Computed values

According to DFT (PBE), the (110) D03-ordered triiron aluminide surface (4.1 Å film) has a γ_surf of 2.10 J m-2.
At the optB86b-vdW level, the (100) monoclinic sodium azide surface (11.8 Å film) (remark: doubtful: it includes the strain energy of another functional's geometry) shows a γ_surf of 0.28 J m-2.
At the DFT (PBE) level, the (11-20) Ge2HfSn surface in R3m, #160 (8.7 Å film) (remark: doubtful: the cells may differ in a second way, such as a distortion that only some of them made, so their differences needn't come from the stated change) shows a γ_surf of -0.23 J m-2.
According to MACE-MPA-0 (machine-learned potential), the (100) orthorhombic Ni3Sb surface (6.4 Å film) has a γ_surf of 1.26 J m-2.
According to DFT (PBE), the (100) C2MoW surface in Imm2, #44 (8.8 Å film) has a γ_surf of 3.55 J m-2.
According to MEAM (force field), the (001) Fe3Mn2 surface in C2/m, #12 (4.4 Å film) has a γ_surf of 2.05 J m-2.
At the PET-OMat-S (machine-learned potential) level, the (100) orthorhombic palladium monosilicide surface (11.1 Å film) shows a γ_surf of 1.37 J m-2.
According to DFT (PBE), the (010) CrTe3Zn2 surface in Imm2, #44 (13.2 Å film) has a γ_surf of 0.22 J m-2.
According to r2SCAN meta-GGA, the (001) surface of In2PAs in P213 (3.7 Å film) has a γ_surf of 0.34 J m-2.
At the DFT (PBE) level, the (110) surface of zinc-blende GaAs in F-43m (6.1 Å film) shows a γ_surf of 0.60 J m-2. As measured, the (110) surface of GaAs (F-43m) has a surface energy of 0.86 J/m² (zinc-blende, (110) face).
At the DFT (PBE) level, the (010) zirconium diphosphide surface in Pnma, #62 (7.0 Å film) shows a γ_surf of 1.36 J m-2.
At the DFT-LDA level, the (001) C3NbTa2 surface in Immm, #71 (9.4 Å film) (remark: doubtful: it includes the strain energy of another functional's geometry) shows a γ_surf of 3.98 J m-2.
According to vdW-DF-C09, the (110) rock-salt tantalum(IV) carbide surface in Fm-3m, #225 (7.9 Å film) (remark: doubtful: it includes the strain energy of another functional's geometry) has a γ_surf of 4.01 J m-2. Measurements on TaC (phase not stated) find a mean surface energy of 1.29 J/m² (1373 K).
According to MACE-MPA-0 (machine-learned potential), the (001) β-iron monoboride surface (7.9 Å film) has a γ_surf of 2.82 J m-2.
At the DFT (PBEsol) level, the (110) aluminium antimonide surface in F-43m, #216 (8.8 Å film) (remark: doubtful: it includes the strain energy of another functional's geometry) shows a γ_surf of 0.63 J m-2.
According to DFT (PBE), the (010) BInN4Sc2 surface in Cm, #8 (8.6 Å film) (remark: doubtful: it includes the strain energy of another functional's geometry) has a γ_surf of 0.60 J m-2.
At the DFT (PBE) level, the (10-10) surface of ScGaN2 in R-3m (4.5 Å film) shows a γ_surf of 2.02 J m-2.
At the r2SCAN meta-GGA level, the (110) surface of rock-salt PbTe in Fm-3m (4.6 Å film) (remark: doubtful: it includes the strain energy of another functional's geometry) shows a γ_surf of 0.23 J m-2.
At the DFT-LDA level, the (110) magnesium monoxide surface in Fm-3m, #225 (8.8 Å film) shows a γ_surf of 2.56 J m-2. As measured, MgO (Fm-3m) has a surface energy of 1.2 J/m² (experimental).
At the MACE-MPA-0+D3(BJ) (machine-learned potential) level, the (100) surface of In2SeS in Pmn21 (8.1 Å film) shows a γ_surf of 0.35 J m-2.
At the PET-MAD-S 1.6 (machine-learned potential) level, the (110) cesium silicofluoride surface in Fm-3m, #225 (6.3 Å film) shows a γ_surf of 0.21 J m-2.
At the BLYP level, the (110) HfN2Zr surface in P4/mmm, #123 (9.0 Å film) (remark: doubtful: it includes the strain energy of another functional's geometry) shows a γ_surf of 0.97 J m-2.
According to DFT-LDA, the (11-20) surface of VBGe2 in P3m1 (5.4 Å film) (remark: doubtful: it includes the strain energy of another functional's geometry) has a γ_surf of 0.90 J m-2.
At the DFT (PBE) level, the (11-20) CuInNi surface in P3m1, #156 (8.4 Å film) shows a γ_surf of 1.04 J m-2.